r²SCAN gives missing oxygen atom in amorphous In-Ga-Zn oxide with In, Ga and Zn in the atomic ratio 1:3:6 (154-atom supercell, sample 4) (remark: a learned potential made the glass; not checked against measurements) an average relative energy across all O sites, each only locally relaxed, with the most stable configuration found as zero, charge +2 of 1.45 eV and a standard deviation of the energy over all O sites at charge +2, each only locally relaxed of 0.70 eV.
r²SCAN gives O-vacancy defect in an a-In-Zn-O film composition of In:Zn = 2:1 (atomic) (168-atom supercell, sample 2) (remark: a learned potential made the glass; not checked against measurements) an average relative energy across all O sites, each only locally relaxed, with the most stable configuration found as zero, charge +2 of 1.38 eV and a standard deviation of the energy over all O sites at charge +2, each only locally relaxed of 0.69 eV.
r²SCAN predicts that O-vacancy defect in an a-In-Ga-O film composition of In:Ga = 1:5 (atomic) (180-atom supercell, sample 6) (remark: a learned potential made the glass; not checked against measurements) has an average relative energy across all O sites, each only locally relaxed, with the most stable configuration found as zero, charge +2 of 2.13 eV and a standard deviation of the energy over all O sites at charge +2, each only locally relaxed of 0.93 eV.
r²SCAN gives O-vacancy defect in low-density a-InGaZnO4 (5.53 g cm⁻³) (168-atom supercell, sample 2) (remark: a learned potential made the glass; not checked against measurements) an average relative energy across all O sites, each only locally relaxed, with the most stable configuration found as zero, charge +2 of 1.63 eV and a standard deviation of the energy over all O sites at charge +2, each only locally relaxed of 0.68 eV.
r²SCAN predicts that O-vacancy defect in an a-In-Zn-O film composition of In:Zn = 1:5 (atomic) (150-atom supercell, sample 5) (remark: a learned potential made the glass; not checked against measurements) has an average relative energy across all O sites, each only locally relaxed, with the most stable configuration found as zero, charge +2 of 1.47 eV and a standard deviation of the energy over all O sites at charge +2, each only locally relaxed of 0.47 eV.
r²SCAN gives interstitial H in amorphous In-Ga oxide (In:Ga = 1:2) (180-atom sample no. 8) (remark: a learned potential made the glass; not checked against measurements) a mean O-site energy relative to the most stable form identified, over all O sites, +1 charge state of 1.02 eV and a standard deviation of the energy over all O sites, charge +1 of 0.41 eV.
r²SCAN gives interstitial H in amorphous Ga-Zn oxide (Ga:Zn = 1:1) (162-atom sample no. 8) (remark: a learned potential made the glass; not checked against measurements) a mean O-site energy relative to the most stable form identified, over all O sites, +1 charge state of 0.83 eV and a standard deviation of the energy over all O sites, charge +1 of 0.42 eV.
r²SCAN gives missing oxygen atom in amorphous In-Ga-Zn oxide with In, Ga and Zn in the atomic ratio 3:1:1 (168-atom supercell, sample 3) (remark: a learned potential made the glass; not checked against measurements) an average relative energy across all O sites, each only locally relaxed, with the most stable configuration found as zero, charge +2 of 1.49 eV and a standard deviation of the energy over all O sites at charge +2, each only locally relaxed of 0.64 eV.
r²SCAN gives missing oxygen atom in amorphous In-Ga-Zn oxide with In, Ga and Zn in the atomic ratio 2:3:1 (174-atom supercell, sample 5) (remark: a learned potential made the glass; not checked against measurements) an average relative energy across all O sites, each only locally relaxed, with the most stable configuration found as zero, charge +2 of 1.79 eV and a standard deviation of the energy over all O sites at charge +2, each only locally relaxed of 0.89 eV.
r²SCAN gives hydrogen interstitial (H_i) in amorphous In-Ga oxide with In:Ga = 2:1 (180-atom supercell, sample 6) (remark: a learned potential made the glass; not checked against measurements) a mean O-site energy relative to the most stable form identified, over all O sites, +1 charge state of 0.83 eV and a standard deviation of the energy over all O sites, charge +1 of 0.34 eV.
r²SCAN predicts that missing oxygen atom in amorphous In-Ga-Zn oxide with In, Ga and Zn in the atomic ratio 1:3:2 (168-atom supercell, sample 3) (remark: a learned potential made the glass; not checked against measurements) has an average relative energy across all O sites, each only locally relaxed, with the most stable configuration found as zero, charge +2 of 1.50 eV and a standard deviation of the energy over all O sites at charge +2, each only locally relaxed of 0.65 eV.
r²SCAN gives a-In-Ga-Zn-O (In:Ga:Zn = 4:2:3) containing an H_i defect (168-atom supercell, sample 1) (remark: a learned potential made the glass; not checked against measurements) a mean O-site energy relative to the most stable form identified, over all O sites, +1 charge state of 0.90 eV and a standard deviation of the energy over all O sites, charge +1 of 0.35 eV.
r²SCAN gives a-In-Ga-Zn-O (In:Ga:Zn = 1:4:1) containing an H_i defect (174-atom supercell, sample 2) (remark: a learned potential made the glass; not checked against measurements) a mean O-site energy relative to the most stable form identified, over all O sites, +1 charge state of 0.81 eV and a standard deviation of the energy over all O sites, charge +1 of 0.36 eV.
r²SCAN gives a-In-Ga-Zn-O (In:Ga:Zn = 3:2:1) containing an H_i defect (174-atom supercell, sample 6) (remark: a learned potential made the glass; not checked against measurements) a mean O-site energy relative to the most stable form identified, over all O sites, +1 charge state of 0.79 eV and a standard deviation of the energy over all O sites, charge +1 of 0.38 eV.
r²SCAN predicts that a-In-Ga-Zn-O (In:Ga:Zn = 1:1:4) containing an H_i defect (156-atom supercell, sample 4) (remark: a learned potential made the glass; not checked against measurements) has a mean O-site energy relative to the most stable form identified, over all O sites, +1 charge state of 0.58 eV and a standard deviation of the energy over all O sites, charge +1 of 0.36 eV.
r²SCAN predicts that a-In-Ga-Zn-O (In:Ga:Zn = 2:1:1) containing an H_i defect (171-atom supercell, sample 4) (remark: a learned potential made the glass; not checked against measurements) has a mean O-site energy relative to the most stable form identified, over all O sites, +1 charge state of 0.80 eV and a standard deviation of the energy over all O sites, charge +1 of 0.39 eV.
r²SCAN predicts that interstitial H in amorphous Ga-Zn oxide (Ga:Zn = 2:1) (168-atom sample no. 5) (remark: a learned potential made the glass; not checked against measurements) has a mean O-site energy relative to the most stable form identified, over all O sites, +1 charge state of 0.70 eV and a standard deviation of the energy over all O sites, charge +1 of 0.35 eV.
r²SCAN predicts that interstitial hydrogen in amorphous Ga2O3 (180-atom supercell, sample 2) (remark: a learned potential made the glass; not checked against measurements) has a mean O-site energy relative to the most stable form identified, over all O sites, +1 charge state of 0.80 eV and a standard deviation of the energy over all O sites, charge +1 of 0.36 eV.
r²SCAN gives an O vacancy in amorphous In-Zn oxide (In:Zn = 5:1) (174-atom sample no. 3) (remark: a learned potential made the glass; not checked against measurements) an average relative energy across all O sites, each only locally relaxed, with the most stable configuration found as zero, charge +2 of 1.28 eV and a standard deviation of the energy over all O sites at charge +2, each only locally relaxed of 0.61 eV.
r²SCAN predicts that oxygen vacancy point defect in non-crystalline In2O3 (180-atom supercell, sample 6) (remark: a learned potential made the glass; not checked against measurements) has an average relative energy across all O sites, each only locally relaxed, with the most stable configuration found as zero, charge +2 of 1.11 eV and a standard deviation of the energy over all O sites at charge +2, each only locally relaxed of 0.61 eV.
r²SCAN gives interstitial H in amorphous In-Zn oxide (In:Zn = 1:1) (162-atom sample no. 7) (remark: a learned potential made the glass; not checked against measurements) a mean O-site energy relative to the most stable form identified, over all O sites, +1 charge state of 0.74 eV and a standard deviation of the energy over all O sites, charge +1 of 0.31 eV.
r²SCAN predicts that a-In-Ga-Zn-O (In:Ga:Zn = 1:1:2) containing an H_i defect (162-atom supercell, sample 1) (remark: a learned potential made the glass; not checked against measurements) has a mean O-site energy relative to the most stable form identified, over all O sites, +1 charge state of 0.73 eV and a standard deviation of the energy over all O sites, charge +1 of 0.35 eV.
r²SCAN gives O-vacancy defect in an a-Ga-Zn-O film composition of Ga:Zn = 1:5 (atomic) (150-atom supercell, sample 1) (remark: a learned potential made the glass; not checked against measurements) an average relative energy across all O sites, each only locally relaxed, with the most stable configuration found as zero, charge +2 of 1.63 eV and a standard deviation of the energy over all O sites at charge +2, each only locally relaxed of 0.58 eV.
r²SCAN predicts that interstitial H in amorphous In-Ga-Zn oxide (In:Ga:Zn = 1:2:1) (171-atom sample no. 8) (remark: a learned potential made the glass; not checked against measurements) has a mean O-site energy relative to the most stable form identified, over all O sites, +1 charge state of 1.08 eV and a standard deviation of the energy over all O sites, charge +1 of 0.40 eV.